DFT results

TaWMoSi6 (I4mm, No. 107), neutral point defect Ta(W), 36-atom supercell by r²SCAN-L => density of states within about 0.4 eV of the Fermi energy 0.219 states/eV per atom
Ti4Co3Pd (R-3m), neutral Co vacancy (14-fold site), 32-atom cell by DFT (PBEsol) => density of states within about 0.4 eV of the Fermi energy 1.165 states/eV per atom, maximum local spin moment 0.000 μB